Calculated properties

TiMo, (010) slab, about 12 Å thick ({110} on the underlying cubic axes), with Ni for the outermost Ti by PBEsol (remark: doubtful) → work function Φ 4.3 eV
rhombohedral ordered PbSe0.5Te0.5(11-20) slab in R-3m, rhombohedral, 6.7 Å film by LDA → work function Φ 4.4 eV
WTe2 (tungsten ditelluride), substitutional As on the Te site (AsTe) in a sheet, 1 in 24 by PBE (remark: doubtful) → work function Φ 4.8 eV
VMoN2 in P-3m1, (10-10) surface, 9.6 Å film by r2SCAN → work function Φ 4.3 eV
FeAl, (110) film, about 8 Å thick, with Ti for the outermost Al by r2SCAN (remark: doubtful) → work function Φ 5.0 eV
orthorhombic nickel germanide(010) slab, 6.9 Å film by PBEsol → work function Φ 4.7 eV
tetragonal Co2NiSi6(100) slab in I4/mmm, tetragonal, 7.5 Å film by r2SCAN → work function Φ 5.1 eV
SrPdCdGa2 in P4/nmm, (110) surface, 4.4 Å film by revPBE → work function Φ 2.5 eV
SnTe5, sheet by HSE06 (remark: doubtful: this k-mesh is coarse for a metal) → work function Φ 4.9 eV
orthorhombic W2Co2BP(010) slab in Pmn2_1, orthorhombic, 5.8 Å film by PBE → work function Φ 4.8 eV
trigonal Au2Cu(0001) slab in P-3m1, trigonal, 13.3 Å film by PBE → work function Φ 4.9 eV
tetragonal ordered Ta0.5Nb0.5C(110) slab in P4/mmm, tetragonal, 11.1 Å film by PBEsol → work function Φ 3.7 eV